Within PBEsol on rescaled r²SCAN geometries, interstitial C paired with W substituting for Ru in Ru in P6₃/mmc (96-site supercell) (remark: not checked against measurements; may not be converged with the k-mesh; only an order of magnitude, with no vibrational entropy) is found to have an equilibrium log₁₀[c_pair/(c1 c2)] in dilute solution at 100 °C (c1 and c2 for unpaired atoms, all concentrations per host atom) of 2.6 and an equilibrium log₁₀[c_pair/(c1 c2)] in dilute solution at 400 °C (c1 and c2 for unpaired atoms, all concentrations per host atom) of 1.9.

A pair of substitutional vanadium (replacing copper) and interstitial nitrogen atoms in Cu in Fm3̄m (108-site supercell) was studied in r2SCAN (remark: not checked against measurements; only an order of magnitude, with no vibrational entropy), where its equilibrium log₁₀[c_pair/(c1 c2)] in dilute solution at 100 °C (c1 and c2 for unpaired atoms, all concentrations per host atom) equals 20.0 and its equilibrium log₁₀[c_pair/(c1 c2)] in dilute solution at 400 °C (c1 and c2 for unpaired atoms, all concentrations per host atom) equals 11.4.

The pair of off-center substitutional O atoms on Ni sites in NiSi in Pnma (MnP type structure, 96-site supercell) was studied in r2SCAN (remark: not checked against measurements; may include binding to the vacancy beside O; the two sharing one site, which wasn't tried, may be lower; only an order of magnitude, with no vibrational entropy), where its equilibrium log₁₀[c_pair/(c1 c2)] in dilute solution at 100 °C (c1 and c2 for unpaired atoms, all concentrations per host atom) equals 22.7 and its equilibrium log₁₀[c_pair/(c1 c2)] in dilute solution at 400 °C (c1 and c2 for unpaired atoms, all concentrations per host atom) equals 12.8.

The H-O pair (interstitial H and interstitial O) in Nb in Im-3m (108-site supercell) was studied in PBEsol on rescaled r²SCAN geometries (remark: not checked against measurements; only an order of magnitude, with no vibrational entropy), where its equilibrium log₁₀[c_pair/(c1 c2)] in dilute solution at 100 °C (c1 and c2 for unpaired atoms, all concentrations per host atom) equals 1.1 and its equilibrium log₁₀[c_pair/(c1 c2)] in dilute solution at 400 °C (c1 and c2 for unpaired atoms, all concentrations per host atom) equals 0.9.